- SiF(a) + H(a) → HF(a) + Si(a) on Mo(110): rev-vdW-DF2 (remark: this method missed its lab check) E_a relative to separately adsorbed reactants 2.54 eV
- *Al(C2H5)3I + *TaI4 → *Al(C2H5)2I + *Ta(C2H5)I4 on Al-terminated Al3Ta(110): optB88-vdW//rev-vdW-DF2 (remark: the same calculation in rev-vdW-DF2 missed its lab check) E_a relative to separately adsorbed reactants 1.48 eV